formula, system, theory, remark, log10 of the forward rate constant in s⁻¹ at 200 °C, log10 of the forward rate constant in s⁻¹ at 300 °C, log10 of the forward rate constant in s⁻¹ at 400 °C, base-10 logarithm of the per-site reverse rate constant in s⁻¹ at 300 °C and unit coverages
the reaction CH3OH* → CH3O* + H* on Ir(211) precovered with 9.1 CO per nm², 1.09 nm² cell, harmonic transition-state theory on optB88-vdW//rev-vdW-DF2, the same calculation in rev-vdW-DF2 missed its lab check on clean surfaces' barriers, 5.7, 6.9, 7.7, 10.4